DFT results

compound & symmetry & method & theoretical electronic band gap [eV] \\
\hline
SrAg2Se2 & P-3m1 & mBJ & 1.66 \\